Calculated properties

With ωB97X-D3(BJ), we obtain for the gas-phase reaction HfH2I2 + H2 → HfH3I + HI a d(Hf-I) for the reacting bond of reactant 1 of 2.65 Å, a Hf–I Mayer bond order in the first reactant (reacting bond) of 1.20, a Hirshfeld charge of Hf in the first reactant of 0.55 e, a length of the H-H bond of the second reactant that undergoes reaction of 0.76 Å and a Mayer bond order of the reactive hydrogen–hydrogen bond in reactant 2 of 1.00.